DFT results

Within LDA (VWN), rhombohedral GeCl3 in No. 148 (at 2 GPa) is found to have a calculated direct band gap of 3.462 eV.
Within HSE06, tetragonal HfOSe in No. 129 (-1.5% biaxial strain in the (110) plane) is found to have an out-of-plane strain ε⊥ for the (110) orientation of 0.965 %.
Cd5SSeTe3 in Cm was studied in PBEsol, where its atomic volume equals 30.9 A^3/atom.
BeSnPAs in I212121 was studied in LDA, where its calculated VBM–CBM gap equals 0.56 eV.
hexagonal Fe6GaGe2 in No. 189 was studied in MACE-MPA-0 (machine-learned potential) (remark: without LO-TO splitting), where its highest optical phonon frequency at Γ equals 264 cm⁻¹.
hexagonal Hf2N2Se in No. 194 was studied in HSE12, where its calculated VBM–CBM gap equals 1.70 eV.
rhombohedral NaRhS2 in No. 160 was studied in BEEF-vdW, where its hole effective mass (harmonic mean over directions) equals 1.500 m_e, its GH equals 28.73 GPa, its Young's modulus (Voigt–Reuss–Hill average) equals 75.69 GPa, its elastic constant C11 equals 142.2 GPa and its elastic constant C12 equals 48.69 GPa.
orthorhombic Sb2GaP2As in No. 44 was studied in WC, where its atomic volume equals 26.4 A^3/atom.
orthorhombic AgH2OCl in No. 51 was studied in r2SCAN, where its distance from Cl to its farthest first-shell neighbor equals 2.230 Å.
Mn2Rh3Sb in P-3m1 was studied in r2SCAN, where its atomic volume equals 15.2 A^3/atom.
triclinic C14H14I2N2OZn in No. 2 was studied in DD-RSH-CAM, where its calculated direct band gap equals 4.426 eV.
Within r2SCAN, rhombohedral MgZn6Se5Te2 in No. 160 (+1.6% biaxial strain in the (0001) plane) is found to have an atomic volume of 25.4 A^3/atom.
hexagonal Hf6SnBi2 in No. 189 (+1.5% uniaxial strain along [0001]) was studied in r2SCAN, where its avg. transverse strain εT equals -0.420 %.
Within AM05, monoclinic La2TaNbO8 in No. 3 (+2.25% shear strain between [100] and [010]) is found to have a calculated direct band gap of 3.708 eV.
Within r2SCAN, rhombohedral Sc4Co2NiZn in No. 166 is found to have an atomic volume of 15.9 A^3/atom.
Within PBEsol, orthorhombic Mn3CuAl4 in No. 47 is found to have an enthalpy of formation of -0.22 eV atom⁻¹.